Simulation summary

PBE0-D3(BJ) predicts that the gas-phase reaction La(NEt2)3 → La(NEt2)2 + NEt2 (remark: not checked against measurements) has a bond dissociation enthalpy at 298 K of 321.1 kJ/mol and a reaction entropy at 298 K and 1 bar of 200 J/(mol K). PBE0-D3(BJ) predicts that the gas-phase reaction WEtCl5 → WCl5 + Et (remark: spin-orbit coupling is treated only roughly) has a bond dissociation enthalpy at 298 K of 88.6 kJ/mol and a reaction entropy at 298 K and 1 bar of 183 J/(mol K). PBE0-D3(BJ) predicts that the gas-phase reaction SnH2Me2 → SnH2Me + Me has a bond dissociation enthalpy at 298 K of 282.3 kJ/mol and a reaction entropy at 298 K and 1 bar of 160 J/(mol K). ωB97M(2)//PBE0-D3(BJ) predicts that the gas-phase reaction In(SiMe3)Cl2 → InCl2 + SiMe3 (remark: not checked against measurements) has a bond dissociation enthalpy at 298 K of 279.7 kJ/mol. ωB97M-V//PBE0-D3(BJ) gives the gas-phase reaction WO2(NMe2)2 → WO2(NMe2) + NMe2 (remark: not checked against measurements) a bond dissociation enthalpy at 298 K of 361.4 kJ/mol, a Gibbs energy of reaction at 298 K and 1 bar of 302 kJ/mol, a Gibbs energy of reaction at 500 K and 1 bar of 260 kJ/mol and a Gibbs energy of reaction at 700 K and 1 bar of 220 kJ/mol. ωB97M(2)//PBE0-D3(BJ) gives the gas-phase reaction S(OH)2 → S(OH) + OH (remark: not checked against measurements) a bond dissociation enthalpy at 298 K of 312.3 kJ/mol. ωB97M(2)//PBE0-D3(BJ) gives the gas-phase reaction SbH2(nPr) → SbH2 + nPr a bond dissociation enthalpy at 298 K of 234.9 kJ/mol. CCSD(T)//PBE0-D3(BJ) gives the gas-phase reaction SbEt → Sb + Et a bond dissociation enthalpy at 298 K of 185.9 kJ/mol.